Calculated properties

Crystal & Functional & Remark & Result \\
\hline
amorphous Mo47N33W20 & r2SCAN & a learned potential made the glass & specific heat capacity in the harmonic approximation at 100 K 0.128 J g⁻¹ K⁻¹; specific heat capacity in the harmonic approximation at 150 K 0.172 J g⁻¹ K⁻¹; specific heat capacity in the harmonic approximation at 200 K 0.202 J g⁻¹ K⁻¹; specific heat capacity in the harmonic approximation at 250 K 0.223 J g⁻¹ K⁻¹; specific heat capacity in the harmonic approximation at room temperature 0.238 J g⁻¹ K⁻¹; specific heat capacity in the harmonic approximation at 400 K 0.256 J g⁻¹ K⁻¹ \\
amorphous tungsten-silicon-nitrogen (50 at.% W, 20 at.% Si and 30 at.% N) & r2SCAN & a learned potential made the glass & specific heat capacity in the harmonic approximation at 100 K 0.105 J g⁻¹ K⁻¹; specific heat capacity in the harmonic approximation at 150 K 0.141 J g⁻¹ K⁻¹; specific heat capacity in the harmonic approximation at 200 K 0.167 J g⁻¹ K⁻¹; specific heat capacity in the harmonic approximation at 250 K 0.185 J g⁻¹ K⁻¹; specific heat capacity in the harmonic approximation at room temperature 0.198 J g⁻¹ K⁻¹; specific heat capacity in the harmonic approximation at 400 K 0.215 J g⁻¹ K⁻¹ \\
amorphous zirconium silicon oxynitride (Zr0.51Si0.49O1.15N0.567) & r2SCAN+rVV10 & a learned potential made the glass & specific heat capacity in the harmonic approximation at 500 K 0.654 J g⁻¹ K⁻¹; specific heat capacity in the harmonic approximation at 600 K 0.687 J g⁻¹ K⁻¹ \\
amorphous magnesium-copper (70 at.% Mg and 30 at.% Cu) & r2SCAN & a learned potential made the glass & specific heat capacity in the harmonic approximation at 500 K 0.673 J g⁻¹ K⁻¹; specific heat capacity in the harmonic approximation at 600 K 0.679 J g⁻¹ K⁻¹ \\
amorphous Si0.59B0.31Ti0.1O1.85 & r2SCAN+rVV10 & a learned potential made the glass; the cells have voids & specific heat capacity in the harmonic approximation at 100 K 0.286 J g⁻¹ K⁻¹; specific heat capacity in the harmonic approximation at 150 K 0.432 J g⁻¹ K⁻¹; specific heat capacity in the harmonic approximation at 200 K 0.557 J g⁻¹ K⁻¹; specific heat capacity in the harmonic approximation at 250 K 0.664 J g⁻¹ K⁻¹; specific heat capacity in the harmonic approximation at room temperature 0.756 J g⁻¹ K⁻¹; specific heat capacity in the harmonic approximation at 400 K 0.900 J g⁻¹ K⁻¹ \\
non-crystalline HfSiLaO$_x$ (Hf:Si:La = 52:26:22) & r2SCAN+rVV10 & a learned potential made the glass & specific heat capacity in the harmonic approximation at 500 K 0.390 J g⁻¹ K⁻¹; specific heat capacity in the harmonic approximation at 600 K 0.405 J g⁻¹ K⁻¹ \\
amorphous Hf0.8Ta0.15La0.05Ox & r2SCAN+rVV10 & a learned potential made the glass & specific heat capacity in the harmonic approximation at 100 K 0.118 J g⁻¹ K⁻¹; specific heat capacity in the harmonic approximation at 150 K 0.173 J g⁻¹ K⁻¹; specific heat capacity in the harmonic approximation at 200 K 0.217 J g⁻¹ K⁻¹; specific heat capacity in the harmonic approximation at 250 K 0.250 J g⁻¹ K⁻¹; specific heat capacity in the harmonic approximation at room temperature 0.274 J g⁻¹ K⁻¹; specific heat capacity in the harmonic approximation at 400 K 0.305 J g⁻¹ K⁻¹ \\
amorphous Zn0.62Ga0.38O1.19 & r2SCAN+rVV10 & a learned potential made the glass & specific heat capacity in the harmonic approximation at 500 K 0.573 J g⁻¹ K⁻¹; specific heat capacity in the harmonic approximation at 600 K 0.590 J g⁻¹ K⁻¹ \\
amorphous Hf59Si23Y18 oxynitride with 24% N & r2SCAN+rVV10 & a learned potential made the glass & specific heat capacity in the harmonic approximation at 100 K 0.132 J g⁻¹ K⁻¹; specific heat capacity in the harmonic approximation at 150 K 0.196 J g⁻¹ K⁻¹; specific heat capacity in the harmonic approximation at 200 K 0.247 J g⁻¹ K⁻¹; specific heat capacity in the harmonic approximation at 250 K 0.286 J g⁻¹ K⁻¹; specific heat capacity in the harmonic approximation at room temperature 0.316 J g⁻¹ K⁻¹; specific heat capacity in the harmonic approximation at 400 K 0.357 J g⁻¹ K⁻¹ \\
amorphous As0.3S0.26Ge0.24Se0.2 & r2SCAN+rVV10 & a learned potential made the glass & specific heat capacity in the harmonic approximation at 500 K 0.378 J g⁻¹ K⁻¹; specific heat capacity in the harmonic approximation at 600 K 0.381 J g⁻¹ K⁻¹ \\
amorphous Si74H26 at 2.272 g/cm³ & r2SCAN+rVV10 & a learned potential made the glass & specific heat capacity in the harmonic approximation at 100 K 0.308 J g⁻¹ K⁻¹; specific heat capacity in the harmonic approximation at 150 K 0.477 J g⁻¹ K⁻¹; specific heat capacity in the harmonic approximation at 200 K 0.619 J g⁻¹ K⁻¹; specific heat capacity in the harmonic approximation at 250 K 0.727 J g⁻¹ K⁻¹; specific heat capacity in the harmonic approximation at room temperature 0.806 J g⁻¹ K⁻¹; specific heat capacity in the harmonic approximation at 400 K 0.908 J g⁻¹ K⁻¹ \\
amorphous Ge0.28Te0.28Se0.25Sb0.19 & r2SCAN+rVV10 & a learned potential made the glass & specific heat capacity in the harmonic approximation at 500 K 0.249 J g⁻¹ K⁻¹; specific heat capacity in the harmonic approximation at 600 K 0.250 J g⁻¹ K⁻¹ \\
amorphous BCH (atomic ratio B:C:H = 11:40:49, ρ = 1.324 g/cm³) & r2SCAN+rVV10 & a learned potential made the glass & specific heat capacity in the harmonic approximation at 500 K 2.02 J g⁻¹ K⁻¹; specific heat capacity in the harmonic approximation at 600 K 2.29 J g⁻¹ K⁻¹ \\
amorphous lanthanum-aluminum-oxygen (20 at.% La, 20 at.% Al and 60 at.% O) & r2SCAN+rVV10 & a learned potential made the glass & specific heat capacity in the harmonic approximation at 100 K 0.189 J g⁻¹ K⁻¹; specific heat capacity in the harmonic approximation at 150 K 0.277 J g⁻¹ K⁻¹; specific heat capacity in the harmonic approximation at 200 K 0.345 J g⁻¹ K⁻¹; specific heat capacity in the harmonic approximation at 250 K 0.397 J g⁻¹ K⁻¹; specific heat capacity in the harmonic approximation at room temperature 0.435 J g⁻¹ K⁻¹; specific heat capacity in the harmonic approximation at 400 K 0.486 J g⁻¹ K⁻¹ \\
amorphous Hf0.58La0.28Si0.08Ba0.06O1.8 & r2SCAN+rVV10 & a learned potential made the glass & specific heat capacity in the harmonic approximation at 100 K 0.137 J g⁻¹ K⁻¹; specific heat capacity in the harmonic approximation at 150 K 0.196 J g⁻¹ K⁻¹; specific heat capacity in the harmonic approximation at 200 K 0.241 J g⁻¹ K⁻¹; specific heat capacity in the harmonic approximation at 250 K 0.274 J g⁻¹ K⁻¹; specific heat capacity in the harmonic approximation at room temperature 0.298 J g⁻¹ K⁻¹; specific heat capacity in the harmonic approximation at 400 K 0.328 J g⁻¹ K⁻¹ \\
amorphous In0.54Sn0.31Zr0.15O1.73 & r2SCAN+rVV10 & a learned potential made the glass & specific heat capacity in the harmonic approximation at 500 K 0.439 J g⁻¹ K⁻¹; specific heat capacity in the harmonic approximation at 600 K 0.452 J g⁻¹ K⁻¹ \\
amorphous silicon yttrium boron oxynitride (Si0.52Y0.28B0.2O0.738N0.681) & r2SCAN+rVV10 & a learned potential made the glass & specific heat capacity in the harmonic approximation at 100 K 0.206 J g⁻¹ K⁻¹; specific heat capacity in the harmonic approximation at 150 K 0.325 J g⁻¹ K⁻¹; specific heat capacity in the harmonic approximation at 200 K 0.428 J g⁻¹ K⁻¹; specific heat capacity in the harmonic approximation at 250 K 0.513 J g⁻¹ K⁻¹; specific heat capacity in the harmonic approximation at room temperature 0.584 J g⁻¹ K⁻¹; specific heat capacity in the harmonic approximation at 400 K 0.689 J g⁻¹ K⁻¹ \\
amorphous Fe0.62B0.33Ni0.05 & r2SCAN & a learned potential made the glass & specific heat capacity in the harmonic approximation at 100 K 0.223 J g⁻¹ K⁻¹; specific heat capacity in the harmonic approximation at 150 K 0.334 J g⁻¹ K⁻¹; specific heat capacity in the harmonic approximation at 200 K 0.409 J g⁻¹ K⁻¹; specific heat capacity in the harmonic approximation at 250 K 0.459 J g⁻¹ K⁻¹; specific heat capacity in the harmonic approximation at room temperature 0.493 J g⁻¹ K⁻¹; specific heat capacity in the harmonic approximation at 400 K 0.535 J g⁻¹ K⁻¹ \\
amorphous Ge0.3Te0.26S0.24Se0.2 & r2SCAN+rVV10 & a learned potential made the glass & specific heat capacity in the harmonic approximation at 500 K 0.309 J g⁻¹ K⁻¹; specific heat capacity in the harmonic approximation at 600 K 0.312 J g⁻¹ K⁻¹ \\
amorphous Al0.61Si0.23Y0.16O1.61 & r2SCAN+rVV10 & a learned potential made the glass & specific heat capacity in the harmonic approximation at 500 K 0.860 J g⁻¹ K⁻¹; specific heat capacity in the harmonic approximation at 600 K 0.906 J g⁻¹ K⁻¹ \\
amorphous Si3C2 (ρ = 2.266 g/cm³) & r2SCAN+rVV10 & a learned potential made the glass & specific heat capacity in the harmonic approximation at 100 K 0.217 J g⁻¹ K⁻¹; specific heat capacity in the harmonic approximation at 150 K 0.395 J g⁻¹ K⁻¹; specific heat capacity in the harmonic approximation at 200 K 0.548 J g⁻¹ K⁻¹; specific heat capacity in the harmonic approximation at 250 K 0.670 J g⁻¹ K⁻¹; specific heat capacity in the harmonic approximation at room temperature 0.765 J g⁻¹ K⁻¹; specific heat capacity in the harmonic approximation at 400 K 0.894 J g⁻¹ K⁻¹ \\
amorphous Al39Si31Hf21Zr9 oxynitride with 50% N & r2SCAN+rVV10 & a learned potential made the glass & specific heat capacity in the harmonic approximation at 100 K 0.149 J g⁻¹ K⁻¹; specific heat capacity in the harmonic approximation at 150 K 0.246 J g⁻¹ K⁻¹; specific heat capacity in the harmonic approximation at 200 K 0.331 J g⁻¹ K⁻¹; specific heat capacity in the harmonic approximation at 250 K 0.401 J g⁻¹ K⁻¹; specific heat capacity in the harmonic approximation at room temperature 0.457 J g⁻¹ K⁻¹; specific heat capacity in the harmonic approximation at 400 K 0.535 J g⁻¹ K⁻¹ \\
amorphous nickel-tantalum (50 at.% Ni and 50 at.% Ta) & r2SCAN & a learned potential made the glass; some cells are partly ordered & specific heat capacity in the harmonic approximation at 100 K 0.138 J g⁻¹ K⁻¹; specific heat capacity in the harmonic approximation at 150 K 0.170 J g⁻¹ K⁻¹; specific heat capacity in the harmonic approximation at 200 K 0.185 J g⁻¹ K⁻¹; specific heat capacity in the harmonic approximation at 250 K 0.192 J g⁻¹ K⁻¹; specific heat capacity in the harmonic approximation at room temperature 0.197 J g⁻¹ K⁻¹; specific heat capacity in the harmonic approximation at 400 K 0.202 J g⁻¹ K⁻¹ \\
amorphous germanium-arsenic-antimony-tellurium (20 at.% Ge, 30 at.% As, 20 at.% Sb and 30 at.% Te) & r2SCAN+rVV10 & a learned potential made the glass & specific heat capacity in the harmonic approximation at 100 K 0.187 J g⁻¹ K⁻¹; specific heat capacity in the harmonic approximation at 150 K 0.217 J g⁻¹ K⁻¹; specific heat capacity in the harmonic approximation at 200 K 0.230 J g⁻¹ K⁻¹; specific heat capacity in the harmonic approximation at 250 K 0.237 J g⁻¹ K⁻¹; specific heat capacity in the harmonic approximation at room temperature 0.241 J g⁻¹ K⁻¹; specific heat capacity in the harmonic approximation at 400 K 0.245 J g⁻¹ K⁻¹ \\